Calculated properties

[r2SCAN meta-GGA] Y2TcH6 (space group Fm-3m): phonon-limited resistivity at 300 K = 141.8 μΩ cm
[r2SCAN meta-GGA] hexagonal SnSc2Te (space group P-6m2): phonon-limited resistivity at 300 K = 32.2 μΩ cm
[DFT (PBEsol)] LiMgPdAl (space group F-43m): phonon-limited resistivity at 300 K = 5.5 μΩ cm
[DFT (PBEsol)] D022 Al3Hf: phonon-limited resistivity at 300 K = 9.9 μΩ cm
[r2SCAN meta-GGA] hexagonal Pd2IrLi3 (space group P-6m2): phonon-limited resistivity at 300 K = 5.7 μΩ cm
[r2SCAN meta-GGA] orthorhombic Ag2Ca2Li (space group Immm): phonon-limited resistivity at 300 K = 12.4 μΩ cm
[r2SCAN meta-GGA] LiNiRhGe (space group F-43m): phonon-limited resistivity at 300 K = 8.4 μΩ cm
[r2SCAN meta-GGA] tetragonal Al2OsTc (space group P4/nmm): phonon-limited resistivity at 300 K = 28.8 μΩ cm